Computed values

We ran DFT (r2SCAN) on the (100) surface of CaAg4Zn2 in I4/mmm (10.4 Å film) and found that its surface energy is 1.02 J/m2.
We ran WC on a (001)-oriented surface of BaAuBiSe3 in #11 (9.1 Å film) (remark: doubtful: it includes the strain energy of another functional's geometry) and found that its surface energy is 0.31 J/m2.
When a (100)-oriented surface of Mn2Zn5 in #15 (11.7 Å film) is calculated with DFT (r2SCAN) (remark: not the ground state), the surface energy is 1.17 J/m2.
When a (100)-oriented surface of HfCo2Al5 in #139 (9.8 Å film) is calculated with DFT (r2SCAN), the surface energy is 2.21 J/m2.
We ran hybrid DFT (HSE06) on a (100)-oriented surface of LaSe2 in #71 (8.6 Å film) (remark: doubtful: it includes the strain energy of another functional's geometry) and found that its surface energy is 0.61 J/m2.
When the (100) surface of Ga3NP2 in I-4m2 (7.3 Å film) is calculated with PET-OMat-S (machine-learned potential), the surface energy is 0.71 J/m2.
We ran DFT (r2SCAN) on the (100) surface of TaNi7As2 in I4/mmm (7.3 Å film) and found that its surface energy is 1.79 J/m2.
We ran MACE-MPA-0 (machine-learned potential) on a (11-20)-oriented surface of Ti2Fe3Sb2 in #160 (4.2 Å film) and found that its surface energy is 1.39 J/m2.
We ran DFT (r2SCAN) on a (11-20)-oriented surface of Fe2Co in #187 (3.6 Å film) (remark: doubtful: the reference from which the result counts may be unsound) and found that its surface energy is 0.70 J/m2.
When a (11-20)-oriented surface of BaIr in #194 (10.9 Å film) is calculated with DFT (r2SCAN), the surface energy is 0.67 J/m2.
We ran DFT (r2SCAN) on the (010) surface of NbFeGe in Pnma (3.8 Å film) (remark: doubtful: a missing or small moment may come from starting with too little spin, or none) and found that its surface energy is 2.14 J/m2.
We ran DFT (r2SCAN) on a (11-20)-oriented surface of ordered Hg0.5Zn0.5S in #160 (4.0 Å film) and found that its surface energy is 0.26 J/m2.